{"formula": "amorphous Sn29In28Al25Zn18 oxide", "xc": "r²SCAN+rVV10", "remark": "a learned potential made the glass", "dielectric constant (electronic part)": 3.91, "static dielectric constant κ": 14.0}
{"formula": "amorphous Si0.81Al0.1B0.09OxNy (N/(N+O) = 0.75)", "xc": "r²SCAN+rVV10", "remark": "a learned potential made the glass", "dielectric constant (electronic part)": 3.66, "static dielectric constant κ": 7.71}
{"formula": "amorphous Al2O3-Y2O3-SiO2 (36.1 mol% SiO2 and 19.7 mol% Y2O3, balance Al2O3)", "xc": "r²SCAN+rVV10", "remark": "a learned potential made the glass", "dielectric constant (electronic part)": 2.85, "static dielectric constant κ": 9.31}
{"formula": "amorphous ZrO2-Al2O3-Nb2O5-Y2O3 (19.1 mol% Al2O3, 16.9 mol% Nb2O5 and 11 mol% Y2O3, balance ZrO2)", "xc": "r²SCAN+rVV10", "remark": "a learned potential made the glass", "dielectric constant (electronic part)": 4.21, "static dielectric constant κ": 19.2}
{"formula": "amorphous Si0.79B0.21OxNy (N/(N+O) = 0.24)", "xc": "r²SCAN+rVV10", "remark": "a learned potential made the glass; the cells have voids", "dielectric constant (electronic part)": 2.46, "static dielectric constant κ": 4.40}
{"formula": "amorphous As0.5Se0.5", "xc": "r²SCAN+rVV10", "remark": "a learned potential made the glass", "dielectric constant (electronic part)": 8.87, "static dielectric constant κ": 11.5}
{"formula": "amorphous Ga28Sb12Se60", "xc": "r²SCAN+rVV10", "remark": "a learned potential made the glass", "dielectric constant (electronic part)": 7.81, "static dielectric constant κ": 15.9}
{"formula": "amorphous Ge0.54Si0.26Ti0.2O2", "xc": "r²SCAN+rVV10", "remark": "a learned potential made the glass", "dielectric constant (electronic part)": 2.82, "static dielectric constant κ": 6.39}
{"formula": "amorphous Si0.66Zr0.19La0.15OxNy (N/(N+O) = 0.35)", "xc": "r²SCAN+rVV10", "remark": "a learned potential made the glass", "dielectric constant (electronic part)": 3.76, "static dielectric constant κ": 12.7}
{"formula": "amorphous Hf0.54Al0.46OxNy (N/(N+O) = 0.44)", "xc": "r²SCAN+rVV10", "remark": "a learned potential made the glass", "dielectric constant (electronic part)": 4.84, "static dielectric constant κ": 18.3}
{"formula": "amorphous Ga43Sn40Zn17 oxide", "xc": "r²SCAN+rVV10", "remark": "a learned potential made the glass", "dielectric constant (electronic part)": 3.98, "static dielectric constant κ": 14.7}
{"formula": "amorphous As29Se33Si38", "xc": "r²SCAN+rVV10", "remark": "a learned potential made the glass", "dielectric constant (electronic part)": 7.64, "static dielectric constant κ": 9.94}
{"formula": "amorphous Ge25Se43Si32", "xc": "r²SCAN+rVV10", "remark": "a learned potential made the glass", "dielectric constant (electronic part)": 9.18, "static dielectric constant κ": 12.6}
{"formula": "amorphous Si0.53Ca0.23B0.16Y0.08OxNy (N/(N+O) = 0.39)", "xc": "r²SCAN+rVV10", "remark": "a learned potential made the glass", "dielectric constant (electronic part)": 3.19, "static dielectric constant κ": 9.59}
{"formula": "amorphous HfO2-Ta2O5-BaO (18.3 mol% Ta2O5 and 9.5 mol% BaO, balance HfO2)", "xc": "r²SCAN+rVV10", "remark": "a learned potential made the glass", "dielectric constant (electronic part)": 4.27, "static dielectric constant κ": 18.0}
{"formula": "amorphous Ge0.84Pb0.16O1.84", "xc": "r²SCAN+rVV10", "remark": "a learned potential made the glass", "dielectric constant (electronic part)": 3.13, "static dielectric constant κ": 8.65}
{"formula": "amorphous Al0.85Y0.15O1.5", "xc": "r²SCAN+rVV10", "remark": "a learned potential made the glass", "dielectric constant (electronic part)": 3.00, "static dielectric constant κ": 9.74}
{"formula": "amorphous B50Si29Zn14P7 oxide", "xc": "r²SCAN+rVV10", "remark": "a learned potential made the glass", "dielectric constant (electronic part)": 2.29, "static dielectric constant κ": 4.54}
{"formula": "amorphous Al2O3-SiO2-TiO2 (33.8 mol% SiO2 and 12.3 mol% TiO2, balance Al2O3)", "xc": "r²SCAN+rVV10", "remark": "a learned potential made the glass", "dielectric constant (electronic part)": 2.86, "static dielectric constant κ": 8.82}
{"formula": "amorphous Zn0.8Sn0.2O1.2", "xc": "r²SCAN+rVV10", "remark": "a learned potential made the glass", "dielectric constant (electronic part)": 4.31, "static dielectric constant κ": 14.0}
{"formula": "amorphous Zr0.77Y0.23O1.885", "xc": "r²SCAN+rVV10", "remark": "a learned potential made the glass", "dielectric constant (electronic part)": 4.49, "static dielectric constant κ": 22.5}
{"formula": "amorphous Si86B14 oxide", "xc": "r²SCAN+rVV10", "remark": "a learned potential made the glass", "dielectric constant (electronic part)": 2.14, "static dielectric constant κ": 3.73}
{"formula": "amorphous SnO2-In2O3-GeO2 (18.3 mol% In2O3 and 13 mol% GeO2, balance SnO2)", "xc": "r²SCAN+rVV10", "remark": "a learned potential made the glass", "dielectric constant (electronic part)": 4.23, "static dielectric constant κ": 14.6}
{"formula": "amorphous Zr33Hf27Y21Ti19 oxide", "xc": "r²SCAN+rVV10", "remark": "a learned potential made the glass", "dielectric constant (electronic part)": 4.60, "static dielectric constant κ": 22.1}
{"formula": "amorphous Zr37Hf27Ti19La17 oxide", "xc": "r²SCAN+rVV10", "remark": "a learned potential made the glass", "dielectric constant (electronic part)": 4.68, "static dielectric constant κ": 25.3}
{"formula": "amorphous Ge15In13Se72", "xc": "r²SCAN+rVV10", "remark": "a learned potential made the glass", "dielectric constant (electronic part)": 7.10, "static dielectric constant κ": 12.9}
{"formula": "amorphous ZrO2-Bi2O3-TiO2-HfO2 (17.7 mol% TiO2, 10.5 mol% Bi2O3 and 7.7 mol% HfO2, balance ZrO2)", "xc": "r²SCAN+rVV10", "remark": "a learned potential made the glass", "dielectric constant (electronic part)": 4.96, "static dielectric constant κ": 25.9}
{"formula": "amorphous Zn0.59In0.41O1.205", "xc": "r²SCAN+rVV10", "remark": "a learned potential made the glass", "dielectric constant (electronic part)": 4.49, "static dielectric constant κ": 14.4}
{"formula": "amorphous Zn46In20Ga17Si17 oxide", "xc": "r²SCAN+rVV10", "remark": "a learned potential made the glass", "dielectric constant (electronic part)": 3.60, "static dielectric constant κ": 11.3}
{"formula": "amorphous Si45Te55", "xc": "r²SCAN+rVV10", "remark": "a learned potential made the glass", "dielectric constant (electronic part)": 9.37, "static dielectric constant κ": 11.9}
{"formula": "amorphous As47Ge22Se31", "xc": "r²SCAN+rVV10", "remark": "a learned potential made the glass", "dielectric constant (electronic part)": 11.4, "static dielectric constant κ": 17.7}
{"formula": "amorphous Si91La9 oxide", "xc": "r²SCAN+rVV10", "remark": "a learned potential made the glass; the cells have voids", "dielectric constant (electronic part)": 2.36, "static dielectric constant κ": 5.30}